crystal  space group  functional  magnetic moment [μB/atom]
Au1 Ir1 Y2  Fm-3m  PBE  0.00
AlBSO6  P1  HSE06  0.00